MACE-MPA-0 (machine-learned potential) run on Hf4Co2NiPt (space group Pm, monoclinic) finished: volume = 17 Å³ per atom
PBE0 run on CuSiSbS (space group R3m) finished: theoretical band gap = 1.7 eV